First-principles data

Al2O3/SiO2 (IL)/Si(001), O atom (bonded to 4 Al at 1.77 to 2.02 Å; 2.7 Å into the amorphous Al2O3 from the SiO2/Al2O3 interface nearest the channel's lower face) in a stack by HSE06 (remark: one small model of the interface) → oxygen partial atomic charge (IAO scheme, ground state) -0.88 e
O3* → O2* + O* on Ru(0001) precovered with 9.8 O/nm², surface cell area 1.02 nm² by harmonic transition-state theory on rev-vdW-DF2 (remark: this method missed its lab check on clean surfaces' barriers; an adsorbed state may be short-lived; it may split as it lands; no saddle was found on the path) → log10 of the forward rate constant in s⁻¹ at 200 °C 13.0, log10 of the forward rate constant in s⁻¹ at 300 °C 13.1, log10 of the forward rate constant in s⁻¹ at 400 °C 13.1
aqueous cleavage of the B-O bond of B(OH)2-OSi(OH)3 (a cluster model of borosilicate glass) by water (helped by H2PO4⁻), extra explicit waters: 3, etchant: 1 M, mechanism: associative by ωB97M-V/SMD//B3LYP-D4 (remark: this method missed its lab check) → electronic energy change from the isolated reactants to the product complex -62.5 kJ/mol
wurtzite Al0.75Sc0.25N with 8.33% Ga on the cation sublattice, (0001) film, equibiaxial strain +3%, one SQS realization (Al32Sc12Ga4N48), single polarization domain by LDA (remark: the same calculation in r2SCAN+rVV10 missed its lab check) → clamped-film piezoelectric coefficient d33,f along the film normal 21.03 pm/V
ferroelectric lithium metatantalate [R3c], magnesium replacing tantalum (Mg(Ta)) by r2SCAN (remark: this charge state isn't settled) → QTAIM charge of the Mg atom with the defect in the +3 charge state 1.76 e, QTAIM charge of the Mg atom with the defect in the +1 charge state 1.76 e, QTAIM charge of the Mg atom with the defect in the 0 charge state 1.76 e, QTAIM charge of the Mg atom with the defect in the -3 charge state 1.76 e
gas-phase dissociative electron attachment e⁻ + CF3CHFCF3 → i-C3F7⁻ + H, parent molecule: 1,1,1,2,3,3,3-heptafluoropropane by B2GP-PLYP-D3(BJ)//ωB97X-D3(BJ) (remark: not checked against measurements) → thermodynamic threshold energy at 0 K 1.77 eV
H/Si(111) (1 ML, one H on each top Si), C atom (in C3H9Si; bonded to 3 H and Si; one of 3 alike) of the adsorbed product of the step Si-H* + SiMe3(NMe2) → Si-SiMe3* + HNMe2, surface coverage 0.87 nm⁻² by r2SCAN on r2SCAN+rVV10 geometries (remark: the product may have lower forms) → ground-state partial charge on C from Bader analysis -0.75 e, atoms-in-molecules (AIM) charge on C with the core vacancy present and its charge counted -1.41 e, core-hole-induced increase in the adsorbate's Bader electron count (overestimates CT) 0.47
Be-doped m-HfO2 (P21/c), 6.25 cat% Be, with 3.12% compensating O vacancies, unstressed, disorder represented by a single Hf30Be2O62 quasirandom cell by HSE06 on r2SCAN+rVV10 geometries (remark: not checked against measurements) → computed band-gap energy (counting any defect levels) 5.49 eV